Relaxed structures from a DFT study of Mo(C6H6)2 adsorbed on TiN(111), with a full layer of NH in the places of the next N

They can include metastable forms and reference structures, such as a clean host or a free molecule. Learned potentials proposed many of the starting structures, and made any amorphous part.

A slab (C12H24MoN48O12Ti48), relaxed in r2SCAN+rVV10 with the first 48 atoms held:
145
Lattice="10.3475 0 0 -5.1737 8.9612 0 0 0 31" pbc="T T F"
O 1.725 0 5
O 6.898 0 5
O -0.862 1.494 5
O 4.311 1.494 5
O 1.725 2.987 5
O 6.898 2.987 5
O -0.862 4.481 5
O 4.311 4.481 5
O -3.449 5.974 5
O 1.725 5.974 5
O -0.862 7.468 5
O 4.311 7.468 5
Ti 3.449 0 5.95
Ti 8.623 0 5.95
Ti 0.862 1.494 5.95
Ti 6.036 1.494 5.95
Ti -1.725 2.987 5.95
Ti 3.449 2.987 5.95
Ti 0.862 4.481 5.95
Ti 6.036 4.481 5.95
Ti -1.725 5.974 5.95
Ti 3.449 5.974 5.95
Ti -4.311 7.468 5.95
Ti 0.862 7.468 5.95
N 0 0 7.17
N 5.174 0 7.17
N 2.587 1.494 7.17
N 7.761 1.494 7.17
N 0 2.987 7.17
N 5.174 2.987 7.17
N -2.587 4.481 7.17
N 2.587 4.481 7.17
N 0 5.974 7.17
N 5.174 5.974 7.17
N -2.587 7.468 7.17
N 2.587 7.468 7.17
Ti 1.725 0 8.389
Ti 6.898 0 8.389
Ti -0.862 1.494 8.389
Ti 4.311 1.494 8.389
Ti 1.725 2.987 8.389
Ti 6.898 2.987 8.389
Ti -0.862 4.481 8.389
Ti 4.311 4.481 8.389
Ti -3.449 5.974 8.389
Ti 1.725 5.974 8.389
Ti -0.862 7.468 8.389
Ti 4.311 7.468 8.389
N 3.45 -0.001 9.611
N 8.622 0.001 9.61
N 0.863 1.495 9.611
N 6.036 1.493 9.611
N -1.724 2.988 9.611
N 3.448 2.987 9.61
N 0.861 4.482 9.613
N 6.037 4.481 9.608
N -1.723 5.974 9.613
N 3.447 5.974 9.609
N -4.31 7.468 9.608
N 0.861 7.467 9.613
Ti 5.173 -0.001 10.841
Ti 2.588 1.496 10.833
Ti 7.762 1.493 10.834
Ti 0 2.99 10.84
Ti 5.174 2.991 10.828
Ti 2.589 4.48 10.834
Ti 7.76 4.479 10.836
Ti -0.001 5.975 10.849
Ti 5.175 5.975 10.824
Ti -2.587 7.471 10.836
Ti 2.588 7.47 10.835
Ti -5.173 8.96 10.828
N 1.727 0 12.048
N 4.31 1.494 12.05
N 9.484 1.494 12.05
N 6.9 2.988 12.048
N 4.312 4.48 12.044
N -3.449 5.975 12.045
N 4.312 7.47 12.044
N 1.726 2.989 12.053
N -0.862 4.48 12.063
N 1.722 5.974 12.055
N -0.862 7.469 12.063
N 1.726 8.96 12.053
Ti 8.624 0.014 13.285
Ti 0.868 1.487 13.271
Ti 6.042 1.507 13.271
Ti -1.721 3.001 13.298
Ti 3.451 2.98 13.284
Ti 0.87 4.481 13.304
Ti 6.027 4.487 13.268
Ti -1.718 5.979 13.296
Ti 3.449 5.978 13.265
Ti 0.87 7.476 13.304
Ti 6.026 7.467 13.269
Ti -1.721 8.955 13.297
N 5.178 0.01 14.352
N 2.587 1.49 14.359
N 7.761 1.499 14.359
N 0.005 2.979 14.352
N 5.174 2.99 14.353
N 2.593 4.481 14.355
N 7.751 4.485 14.356
N 0.006 5.975 14.366
N 5.172 5.975 14.352
N -2.596 7.464 14.357
N 2.593 7.47 14.355
N -5.173 8.96 14.353
H 5.209 0.108 15.361
H 2.578 1.479 15.374
H 7.752 1.492 15.374
H 0.038 2.865 15.359
H 5.172 2.977 15.368
H 2.674 4.501 15.366
H 7.611 4.513 15.36
H 0.005 5.967 15.383
H 5.155 5.965 15.367
H -2.739 7.42 15.359
H 2.673 7.425 15.365
H 5.173 8.954 15.368
H -1.138 4.177 16.436
H -1.138 7.752 16.427
H 1.302 4.167 16.877
H 1.301 7.778 16.879
C -0.784 4.171 17.46
C -0.788 7.763 17.453
C 0.611 4.17 17.713
C 0.606 7.773 17.711
H 7.581 4.196 18.348
H -2.774 7.73 18.332
C -1.7 4.186 18.541
C -1.708 7.747 18.529
Mo -0.303 5.971 18.777
C 1.092 4.186 19.044
C 1.081 7.763 19.046
H 2.158 4.196 19.237
H 2.147 7.761 19.243
C -1.22 4.2 19.874
C -1.234 7.739 19.865
C 0.175 4.201 20.125
C 0.16 7.746 20.122
H -1.919 4.223 20.701
H -1.937 7.715 20.689
H 0.541 4.225 21.145
H 0.521 7.728 21.144

A slab (C12H24MoN48O12Ti48), relaxed in r2SCAN+rVV10 with the first 48 atoms held:
145
Lattice="10.3475 0 0 -5.1737 8.9612 0 0 0 31" pbc="T T F"
O 1.725 0 5
O 6.898 0 5
O -0.862 1.494 5
O 4.311 1.494 5
O 1.725 2.987 5
O 6.898 2.987 5
O -0.862 4.481 5
O 4.311 4.481 5
O -3.449 5.974 5
O 1.725 5.974 5
O -0.862 7.468 5
O 4.311 7.468 5
Ti 3.449 0 5.95
Ti 8.623 0 5.95
Ti 0.862 1.494 5.95
Ti 6.036 1.494 5.95
Ti -1.725 2.987 5.95
Ti 3.449 2.987 5.95
Ti 0.862 4.481 5.95
Ti 6.036 4.481 5.95
Ti -1.725 5.974 5.95
Ti 3.449 5.974 5.95
Ti -4.311 7.468 5.95
Ti 0.862 7.468 5.95
N 0 0 7.17
N 5.174 0 7.17
N 2.587 1.494 7.17
N 7.761 1.494 7.17
N 0 2.987 7.17
N 5.174 2.987 7.17
N -2.587 4.481 7.17
N 2.587 4.481 7.17
N 0 5.974 7.17
N 5.174 5.974 7.17
N -2.587 7.468 7.17
N 2.587 7.468 7.17
Ti 1.725 0 8.389
Ti 6.898 0 8.389
Ti -0.862 1.494 8.389
Ti 4.311 1.494 8.389
Ti 1.725 2.987 8.389
Ti 6.898 2.987 8.389
Ti -0.862 4.481 8.389
Ti 4.311 4.481 8.389
Ti -3.449 5.974 8.389
Ti 1.725 5.974 8.389
Ti -0.862 7.468 8.389
Ti 4.311 7.468 8.389
N 3.449 0 9.611
N 8.622 0 9.61
N 0.863 1.494 9.61
N 6.035 1.494 9.611
N -1.724 2.987 9.611
N 3.45 2.988 9.611
N 0.863 4.481 9.611
N 6.036 4.48 9.611
N -1.724 5.974 9.611
N 3.449 5.974 9.611
N -4.311 7.467 9.61
N 0.862 7.468 9.611
Ti 0 0.001 10.83
Ti 5.173 0.001 10.837
Ti 2.588 1.495 10.834
Ti 7.76 1.495 10.834
Ti 0.001 2.989 10.834
Ti 5.174 2.988 10.838
Ti -2.586 4.48 10.837
Ti 2.588 4.482 10.837
Ti 0 5.975 10.838
Ti 5.175 5.973 10.834
Ti -2.585 7.467 10.835
Ti 2.586 7.468 10.834
N 1.726 0 12.047
N -0.863 1.495 12.047
N 4.311 7.467 12.047
N 6.897 0 12.051
N 4.312 1.494 12.054
N 1.725 2.988 12.051
N 6.898 2.987 12.054
N -0.862 4.481 12.054
N 4.311 4.481 12.054
N -3.448 5.973 12.051
N 1.725 5.974 12.054
N -0.862 7.468 12.054
Ti 3.452 0.003 13.286
Ti 8.626 0.003 13.277
Ti 0.863 1.495 13.278
Ti 6.039 1.497 13.287
Ti -1.723 2.991 13.286
Ti 3.451 2.989 13.288
Ti 0.863 4.482 13.288
Ti 6.037 4.485 13.287
Ti -1.723 5.979 13.288
Ti 3.451 5.977 13.286
Ti -4.31 7.473 13.277
Ti 0.866 7.471 13.287
N 0 0 14.335
N 5.176 0 14.36
N 2.584 1.492 14.355
N 7.763 1.492 14.355
N 0 2.984 14.355
N 5.174 2.987 14.359
N -2.587 4.482 14.36
N 2.587 4.48 14.36
N 0 5.974 14.359
N 5.174 5.978 14.355
N -2.589 7.47 14.355
N 2.59 7.469 14.355
H 5.164 8.952 15.348
H 2.546 1.472 15.369
H 7.784 1.458 15.368
H -0.002 2.94 15.368
H 5.17 2.978 15.374
H 2.583 4.474 15.374
H 7.756 4.468 15.374
H -0.003 5.965 15.374
H 5.176 6.002 15.369
H -2.626 7.474 15.369
H 2.613 7.478 15.369
H -0.007 8.95 15.374
C 1.397 0.123 17.612
H 2.478 0.217 17.625
C 9.519 1.161 17.589
C 0.584 1.284 17.602
H 8.896 2.05 17.584
H 1.043 2.267 17.608
H 4.1 6.691 17.598
H -3.754 6.909 17.621
C 4.559 7.675 17.596
C -4.376 7.798 17.61
H 2.665 8.742 17.58
C 3.746 8.836 17.587
Mo 10.314 0.003 19.378
C 9.542 1.21 21.148
H 8.969 2.129 21.127
H 3.944 6.761 21.14
H 2.62 8.883 21.117
C 3.703 8.92 21.143
C 1.361 0.057 21.179
H 2.444 0.094 21.181
C 0.611 1.258 21.166
H 1.12 2.215 21.159
H -3.904 6.848 21.171
C 4.453 7.718 21.156
C -4.478 7.767 21.174
